- ScAlIrO$_{6}$ (space group No. 163), 193Ir Mössbauer parameters: r2SCAN quadrupole splitting (Ir) 0.91 mm/s, field gradient Vzz (Ir) 5.87 ×10²¹ V/m², field gradient's asymmetry (Ir) 0.05
- Ag3AuZn3 (space group Cmmm), 197Au Mössbauer spectrum: r2SCAN quadrupole splitting (Au) -0.40 mm/s, field gradient Vzz (Au) -3.51 ×10²¹ V/m², field gradient's asymmetry (Au) 0.71
- Pt$_{9}$Cu$_{2}$Au (space group No. 123), 197Au Mössbauer parameters: r2SCAN quadrupole splitting (Au) 0.26 mm/s, field gradient Vzz (Au) 2.48 ×10²¹ V/m², field gradient's asymmetry (Au) 0.00
- AuV2O6 (space group Ibam), 197Au Mössbauer spectrum: r2SCAN quadrupole splitting (Au) 1.62 mm/s, field gradient Vzz (Au) 15.2 ×10²¹ V/m², field gradient's asymmetry (Au) 0.16
- CaIrF$_{6}$ (space group No. 225), 193Ir Mössbauer parameters: r2SCAN quadrupole splitting (Ir) -7.25 mm/s, field gradient Vzz (Ir) -47.0 ×10²¹ V/m², field gradient's asymmetry (Ir) 0.00
- Ca$_{4}$IrAu (space group No. 15), 193Ir Mössbauer parameters: r2SCAN quadrupole splitting (Ir) -4.75 mm/s, field gradient Vzz (Ir) -30.7 ×10²¹ V/m², field gradient's asymmetry (Ir) 0.15
- K$_{5}$AuBr$_{4}$ (space group No. 12), 197Au Mössbauer parameters: r2SCAN+rVV10 quadrupole splitting (Au) -0.08 mm/s, field gradient Vzz (Au) -0.68 ×10²¹ V/m², field gradient's asymmetry (Au) 0.67
- AuPbSb (space group No. 186), 197Au Mössbauer parameters: r2SCAN+rVV10 quadrupole splitting (Au) 3.06 mm/s, field gradient Vzz (Au) 28.8 ×10²¹ V/m², field gradient's asymmetry (Au) 0.00